First-principles data

compound  system  method  remark  E_a for desorption of the gaseous product (Arrhenius, 250 °C) [eV]  log10 of the rate coefficient for desorption of the gaseous product in s⁻¹ at 250 °C
methylated amorphous SiO2 (a model of SiOCH), with 2.8 Si-CH3 and 1.4 OH per nm²  reaction Ru(tmm)(CO)3 → Ru(tmm)(CO)2* + CO (Ru(tmm)(CO)3 = tricarbonyl(trimethylenemethane)ruthenium) at a full inhibitor layer of HCOOH (bound by HCOOH + OH* → CHO2* + H2O; 1.4 per nm²), 1.45 nm² cell, gas at 10 Pa  transition-state theory on optB88-vdW//r2SCAN+rVV10  not checked against measurements; one patch of a glass that a learned potential made; the slab may have a lower form; with estimated vibrations  0.28  11.3